Computed values

tetragonal RhIn3 [P42/mnm, #136] | r²SCAN | calculated band gap 0.0 eV
tetragonal Sr12Ga14O33 [I-4, #82] | HSE | calculated band gap 2.4 eV
rhombohedral Y7CdIn8Te16 [R-3m, #166] | HSEsol | calculated band gap 0.0 eV
spiroffite (Mn2Te3O8) | r2SCAN+rVV10 | calculated band gap 1.9 eV
monoclinic BiIn3S6 [P21/m, #11] | HSE | calculated band gap 2.3 eV
sudburyite (palladium monoantimonide) [P63/mmc, #194] | r2SCAN+rVV10 | calculated band gap 0.0 eV [experiment: band gap 0 eV (B8_1, a metal, no gap)]
trigonal In12Sb(PF6)11F6 [P-3m1, #164] | HSE | calculated band gap 4.9 eV
monoclinic SiTe3 [P21/c, #14] | HSE | calculated band gap 1.6 eV
RhSn2 [I4/mcm] | r²SCAN | calculated band gap 0.0 eV [experiment: band gap 0 eV (C16, a metal, no gap)]
tetragonal Na2CdSnS4 [I-4, #82] | HSE | calculated band gap 3.0 eV
cubic Ba8Zr7WO24 [Pm-3m, #221] | r2SCAN0 | calculated band gap 2.1 eV
monoclinic Ca3Al2P4 [C2/c, #15] | HSE | calculated band gap 1.9 eV
monoclinic Sr2Zr3O8 [C2/m, #12] | DD-r2SCANH with spin-orbit coupling | calculated band gap 6.9 eV
tetragonal terbium orthothiophosphate (TbPS4) [I41/acd, #142] | HSE (remark: 4f levels left out) | calculated band gap 3.2 eV
rhombohedral Pd2Te3 [R-3m, #166] | HSE | calculated band gap 0.0 eV
tetragonal BiAl2S4 [P4/nnc, #126] | HSE | calculated band gap 3.4 eV
orthorhombic Ba3PdSb2 [Pnma, #62] | G0W0 with spin-orbit coupling | calculated band gap 0.7 eV
tetragonal ThMo2Ge2C [P4/mmm, #123] | r²SCAN | calculated band gap 0.0 eV
monoclinic Rb3SmF6 [P21/c, #14] | HSE (remark: 4f levels left out) | calculated band gap 8.3 eV
triclinic TaCuGe24Si32P6 [P1, #1] | HSE | calculated band gap 0.4 eV
orthorhombic Sr8Cu7CdF32 [Immm, #71] | r2SCAN+U | calculated band gap 3.5 eV
monoclinic Cu2CdSiTeSe3 [Cm, #8] | HSE | calculated band gap 1.4 eV
Sc3O4Br [Pmmn] | r²SCAN | calculated band gap 2.8 eV
monoclinic Li4PdCrO6 [C2, #5] | HSE | calculated band gap 2.4 eV
orthorhombic CsGdZnTe3 [Cmcm, #63] | HSE | calculated band gap 2.2 eV [experiment: band gap 2.12 eV (orthorhombic, approximate)]
zinc-blende gallium(III) arsenide [F-43m, #216] | HSE | calculated band gap 1.4 eV [experiment: band gap 1.43 eV (zincblende)]
orthorhombic Ni5GaAl2 [Cmmm, #65] | r²SCAN | calculated band gap 0.0 eV
zircon-type ScAsO4 [I41/amd] | G0W0 with spin-orbit coupling | calculated band gap 6.9 eV
elpasolite Cs2NaSmF6 | GW (G0W0 from r2SCAN) (remark: 4f levels left out) | calculated band gap 11.2 eV
Ag2InGaTe2Se2 [C2] | HSE | calculated band gap 1.1 eV
tetragonal CdGa2GeN4 [I-42m, #121] | DD-r2SCANH with spin-orbit coupling | calculated band gap 2.8 eV
trigonal KPd2Se3 [P-3m1, #164] | r²SCAN | calculated band gap 0.8 eV